crystal  system  theory  remark  result
initially clean Ru(0001) after adsorption of 11.9 S atoms per nm²  in-plane supercell area: 0.76 nm2  r2SCAN+rVV10  a rebuilt layer, which a real surface needn't reach  average Bader atomic charge before the modification, for lifted surface Ru bonded to 4 of the added S -0.06 e; average Bader atomic charge after the modification, for lifted surface Ru bonded to 4 of the added S 0.50 e; mean Ru–Ru back-bond length before modification (intact bonds, lifted surface Ru bonded to 4 added S) 2.697 angstrom; final (post-modification) average length of the surviving Ru–Ru back bonds of a lifted surface Ru that has gained 4 S from the added atoms 3.002 angstrom
H-terminated Si(110) (one H per top Si atom) with 2.4 HCl per nm² adsorbed  in-plane supercell area: 1.25 nm2  r2SCAN+rVV10  a rebuilt layer, which a real surface needn't reach  average Bader atomic charge before the modification, for lifted surface Si bonded to 2 of the added Cl 0.67 e; mean Si–Si back-bond length before modification (intact bonds, lifted surface Si bonded to 2 added Cl) 2.344 angstrom; final (post-modification) average length of the surviving Si–Si back bonds of a lifted surface Si that has gained 2 Cl from the added atoms 2.338 angstrom